Simulation summary

Pd2CoNiGe2 in P-4m2 was studied in RPA@PBEsol (remark: doubtful: it includes the strain energy of another functional's geometry), where its enthalpy of mixing ΔH_mix from the P4/nmm end members PdNiGe and PdCoGe equals -10.76 meV/atom.